Simulation summary

Calculations on CoCs2I4 [Pnma] with r2SCAN+U+rVV10 yield a spacing between the uppermost valence band and the next one of like spin of 0.00 eV.
Calculations on Au2PdTe6 [P-31m] with r2SCAN+rVV10 yield a spectral width of the indefinite-permittivity range of 0.00 eV and a ⟨ε_2^inter⟩ (800–2500 nm) of 61.
Calculations on Rb2LiPuBr6 [P21/c] with r2SCAN+U yield an energy above the ground-state hull of 18 meV per atom and a volumetric mass density of 4.42 g/cm^3.
With DFT-r2SCAN, we obtain for Ti2RhGe2 [C2/m] a real relative permittivity (n² − k²) at 633 nm of 1.7 and an imaginary part of the relative permittivity at 633 nm of 21.
With r2SCAN+U, we obtain for BaCuIrO5 [C2/c] a zz component of the Ba electric-field-gradient tensor in its principal axis system of 14.1 ×10²¹ V/m², a Ba quadrupolar asymmetry parameter η_Q of 0.21, a Ba quadrupolar coupling constant C_Q (absolute value) of 80.7 MHz, a highest ν_NQR(Ba) of 40.6 MHz, a zz component of the Cu electric-field-gradient tensor in its principal axis system of -16.7 ×10²¹ V/m² and a Cu quadrupolar asymmetry parameter η_Q of 0.06.
Calculations on AlCo4Fe2Si [R-3m] with DFT-r2SCAN yield a Drude plasma energy ħΩ_p of 5.35 eV, an RMS Fermi velocity of 8.74 ×10⁵ m/s, an interconnect figure of merit ρλ of 15.5 ×10⁻¹⁶ Ω m², a plasma frequency along the direction where it is lowest of 4.80 eV, a largest principal plasma frequency of 5.61 eV and a ρλ product along the best axis of 14.3 ×10⁻¹⁶ Ω m².
Calculations on AgNi4Y [F-43m] with DFT-r2SCAN yield an incompressibility of 150 GPa.
Calculations on Ga3Ti [I4/mmm] with DFT-r2SCAN yield an average Ti Bader charge of 1.18 e and an average Ga Bader charge of -0.39 e.